Sc2TeSe (P63/mmc), (11-20) surface, 9.7 Å film by LDA -> work function 3.54 eV
Mg-Sc-Al compound MgSc4Al5 (P4/mmm), (101) face, 12.5 Å thin film by SOGGA -> density of states N(E) averaged over approximately EF ± 0.2 eV 0.783 states/eV per atom
L12 Ir3Nb, Al-for-Nb substitution, 1/8 substitution by r2SCAN (remark: doubtful) -> ΔE_sub 0.67 eV
Co-Al compound CoAl2 (P4/mmm), Cd-for-Al substitution, 1/16 substitution by r2SCAN -> ΔE_sub 1.18 eV
sodium ruthenium bismuth oxide (NaRuBi2O6) (R3), N-for-O substitution (3-fold site), 1/18 substitution by HSE06 (remark: doubtful: it includes the strain energy of another functional's geometry) -> ΔE_sub 2.68 eV
magnesium nickel oxide (Mg2NiO3) (P-3m1), (11-20) face, 6.0 Å thin film by HISS -> electron affinity (EA) 2.28 eV
Ag2HPS4 (P1), Si-for-P substitution, 1/4 substitution by r2SCAN -> a 5.545 Å, length of lattice vector b 5.554 Å, lattice constant c 6.408 Å, mean dopant–neighbour distance over the 4 closest atoms 2.132 Å, change in average atomic volume 0.627 %
Sc-Nb-Co compound ScNbCo2 (P4/mmm) by PBEsol -> net magnetic moment μ 0.38 μB per atom
strontium magnesium gold germanide (Sr2MgAu4Ge3) (C222) by PBEsol -> density of states N(E) averaged over approximately EF ± 0.4 eV 0.406 states/eV per atom
magnesium cadmium mercury telluride (MgCd2HgTe4) (P3m1), neutral Mg vacancy, pure-element reservoirs, 32-atom supercell by r2SCAN -> E_f 3.93 eV
gold germanide (Au12Ge) (Im-3), (001) face, 3.8 Å thin film by PBEsol (remark: doubtful) -> density of states N(E) averaged over approximately EF ± 0.2 eV 0.433 states/eV per atom
Sr-Cu-Al compound SrCu2Al3 (P6/mmm) by SCAN (remark: doubtful) -> density of states N(E) averaged over approximately EF ± 0.4 eV 0.325 states/eV per atom
NbSe2 (P63/mmc), Ta substituting for Nb (site 1 of 2), 1 in 12 by rVV10 -> a 3.515 Å, lattice constant c 25.27 Å, mean dopant–neighbour distance over the 6 closest atoms 2.629 Å, change in average atomic volume 0.160 %
Y-Sc-Ir compound YSc4Ir5 (P4/mmm), Hf-for-Sc substitution (8-fold site), 1/16 substitution by PET-OMAD-S (machine-learned potential) -> ΔE_sub -0.10 eV
lithium bismuth fluoride (LiBiF4) (I41/a), (101) face, 14.3 Å thin film by LDA -> ionization energy 6.92 eV
calcium lanthanum silver silicide (CaLaAgSi3) (Fmmm), neutral interstitial Si, pure-element reservoirs, 24-atom supercell by PBEsol -> E_f 1.87 eV